Ca3NiAl3Sn2 (space group P-62m) by r2SCAN meta-GGA (remark: metallic, and in good metals electrons carry most of the heat) => bulk/shear modulus ratio 1.40, compressional wave velocity 5.37 km/s, transverse wave speed cT 3.25 km/s, average sound velocity 3.59 km/s, Debye temp. 380 K, glass limit of κ_lat 0.84 W m⁻¹ K⁻¹
RhBaSb₂ (space group Cmcm) by r²SCAN+rVV10 (remark: metallic, and in good metals electrons carry most of the heat) => bulk/shear modulus ratio 2.19, compressional wave velocity 3.87 km/s, transverse wave speed cT 2.06 km/s, average sound velocity 2.30 km/s, Debye temp. 229 K, glass limit of κ_lat 0.49 W m⁻¹ K⁻¹
InNi₅Eu (space group R3̄m) by r2SCAN meta-GGA (remark: metallic, and in good metals electrons carry most of the heat) => bulk/shear modulus ratio 2.41, compressional wave velocity 4.65 km/s, transverse wave speed cT 2.40 km/s, average sound velocity 2.69 km/s, Debye temp. 329 K, glass limit of κ_lat 0.89 W m⁻¹ K⁻¹
Cu₂AgSiF₈ (space group P1̄) by r2SCAN meta-GGA => bulk/shear modulus ratio 2.60, compressional wave velocity 3.84 km/s, transverse wave speed cT 1.94 km/s, average sound velocity 2.17 km/s, Debye temp. 280 K, glass limit of κ_lat 0.81 W m⁻¹ K⁻¹